PBEsol predicts that Sr2Zn3O5 (Immm, #71) (remark: without LO-TO splitting) has a highest phonon wavenumber at q = 0 (without LO–TO splitting) of 601 1/cm.
PBEsol predicts that La2Fe2Al2C (C2/m, #12) (remark: without LO-TO splitting) has a highest phonon wavenumber at q = 0 (without LO–TO splitting) of 844 1/cm.
PBEsol gives CoGaGe (F-43m) (remark: without LO-TO splitting) a highest phonon wavenumber at q = 0 (without LO–TO splitting) of 227 1/cm.
PET-MAD-S 1.6 (machine-learned potential) gives CaCdPH (P63mc) (remark: without LO-TO splitting) a highest phonon wavenumber at q = 0 (without LO–TO splitting) of 1364 1/cm.
PBEsol gives ordered InP0.25As0.5Sb0.25 (I-42m, #121) (remark: without LO-TO splitting) a highest phonon wavenumber at q = 0 (without LO–TO splitting) of 305 1/cm.
PET-OMat-S (machine-learned potential) predicts that NbMoN (P4/nmm, #129) (remark: without LO-TO splitting) has a highest phonon wavenumber at q = 0 (without LO–TO splitting) of 567 1/cm.
MACE-MPA-0 (machine-learned potential) predicts that Sc2Hf2N3 (C2/m, #12) (remark: without LO-TO splitting) has a highest phonon wavenumber at q = 0 (without LO–TO splitting) of 512 1/cm.
PET-OMat-S (machine-learned potential) predicts that TaNb6Mo2 (C2/m) (remark: without LO-TO splitting) has a highest phonon wavenumber at q = 0 (without LO–TO splitting) of 223 1/cm.
MACE-MPA-0 (machine-learned potential) predicts that Sc3NO3 (P21/m, #11) (remark: without LO-TO splitting) has a highest phonon wavenumber at q = 0 (without LO–TO splitting) of 611 1/cm.
PBEsol gives HfZrCS (R3m, #160) (remark: without LO-TO splitting) a highest phonon wavenumber at q = 0 (without LO–TO splitting) of 592 1/cm.
PET-OMat-S (machine-learned potential) gives Hf4MnFe3 (P4/mmm, #123) (remark: without LO-TO splitting) a highest phonon wavenumber at q = 0 (without LO–TO splitting) of 245 1/cm.
r²SCAN gives FeIr3Zn2 (Cmmm, #65) (remark: without LO-TO splitting) a highest phonon wavenumber at q = 0 (without LO–TO splitting) of 268 1/cm.